{"formula": "heavily doped BP (F-43m) with 1.56% substitution of P by Ge ([Ge] = 6.7×10²⁰ cm⁻³)", "case": "neutral dopants on a regular lattice, r2SCAN cell of the dopant-free crystal, SOC off", "xc": "HSE06 on r²SCAN geometries", "remark": "not checked against measurements", "ε_v − ε_F for the undoped host with a jellium background at matched hole concentration [eV]": 0.234}
{"formula": "CdTe (F-43m) with Na on 3.12% of the Cd sites (4.5×10²⁰ cm⁻³)", "case": "periodic array of neutral dopants, at the undoped r2SCAN+rVV10 lattice, no spin-orbit coupling", "xc": "HSE06 on r²SCAN geometries", "remark": "not checked against measurements", "VBM position above E_F [eV]": 0.125, "ε_c − ε_F [eV]": 1.707}
{"formula": "2H-WSe2 (P63/mmc) with Sb on 6.25% of the Se sites (2.0×10²¹ cm⁻³)", "case": "bulk layered crystal, periodic array of neutral dopants, at the undoped r2SCAN+rVV10 lattice, no spin-orbit coupling", "xc": "TASK on r²SCAN+rVV10 geometries", "remark": "not checked against measurements", "hole Fermi energy E_v − E_F of the undoped host at equal hole density in the rigid-band approximation [eV]": 0.460, "density of states at the Fermi energy for a rigid-band model of the pristine host with equal hole density [per eV per cm³]": 1.1e+22}
{"formula": "P-doped ZnSe (F-43m, 6.25% of Se sites substituted, 1.4×10²¹ cm⁻³)", "case": "neutral dopants on a regular lattice, r2SCAN cell of the dopant-free crystal, SOC off", "xc": "r2SCAN", "remark": "not checked against measurements", "hole Fermi energy E_v − E_F of the undoped host at equal hole density in the rigid-band approximation [eV]": 0.225, "density of states at the Fermi energy for a rigid-band model of the pristine host with equal hole density [per eV per cm³]": 9.5e+21}
{"formula": "heavily doped InSb (F-43m) with 6.25% substitution of In by Zn ([Zn] = 9.0×10²⁰ cm⁻³)", "case": "periodic impurity array (q = 0), undoped r2SCAN+rVV10 latt. params., w/o SOC", "xc": "TASK on r²SCAN geometries", "remark": "not checked against measurements", "hole Fermi energy E_v − E_F of the undoped host at equal hole density in the rigid-band approximation [eV]": 0.324, "density of states at the Fermi energy for a rigid-band model of the pristine host with equal hole density [per eV per cm³]": 4.6e+21}
{"formula": "As-doped ZnSe (F-43m, 6.25% of Se sites substituted, 1.4×10²¹ cm⁻³)", "case": "neutral dopants on a regular lattice, r2SCAN cell of the dopant-free crystal, SOC off", "xc": "TASK on r²SCAN geometries", "remark": "not checked against measurements", "ε_v − ε_F for the undoped host with a jellium background at matched hole concentration [eV]": 0.226}
{"formula": "2H-MoS2 (space group P63/mmc) with As replacing 1.56% of the S atoms (5.8×10²⁰ cm⁻³)", "case": "non-SOC calculation, bulk layered phase, ordered array of charge-neutral dopants, undoped lattice constants from r2SCAN+rVV10", "xc": "LAK on r²SCAN+rVV10 geometries", "remark": "not checked against measurements", "ε_v − ε_F for the undoped host with a jellium background at matched hole concentration [eV]": 0.323}
{"formula": "InAs (F-43m) with Ca on 3.12% of the In sites (5.6×10²⁰ cm⁻³)", "case": "periodic array of neutral dopants, at the undoped r2SCAN+rVV10 lattice, no spin-orbit coupling", "xc": "TASK on r²SCAN geometries", "remark": "not checked against measurements", "VBM position above E_F [eV]": 0.162, "ε_c − ε_F [eV]": 0.926}
{"formula": "heavily doped GaP (F-43m) with 3.12% substitution of P by Si ([Si] = 7.7×10²⁰ cm⁻³)", "case": "neutral dopants on a regular lattice, r2SCAN cell of the dopant-free crystal, SOC off", "xc": "HSE06 on r²SCAN geometries", "remark": "not checked against measurements", "hole Fermi energy E_v − E_F of the undoped host at equal hole density in the rigid-band approximation [eV]": 0.219, "density of states at the Fermi energy for a rigid-band model of the pristine host with equal hole density [per eV per cm³]": 5.4e+21}